SrCaRhAgN (Pmmm)
functional: LDA
mean atomic volume: 19.3 Å^3/atom

LuY2Fe3Co6 (R-3m)
functional: r2SCAN
mean atomic volume: 14.7 Å^3/atom

Cs4HgP2 (R-3m)
functional: HSE06
mean atomic volume: 45.7 Å^3/atom

Ge3Si5 (I-42m)
functional: r2SCAN
mean atomic volume: 21.0 Å^3/atom